According to HSE06, a nearest-neighbor B_Si–Mn_i pair in diamond cubic elemental silicon (space group Fd-3m, no. 227) (charge +1, spin 5/2, about C3v symmetry, nucleus: Si with 4 Si at 2.35 to 2.47 Å and 1 Mn at 2.48 Å, 2.48 Å from the atom with the most spin, mean of 3 alike) (remark: the isotropic part lacks core polarization) has a ²⁹Si Fermi contact term of 2.55 MHz and a ²⁹Si anisotropic hyperfine parameter b (with A∥ = a + 2b) of 1.10 MHz.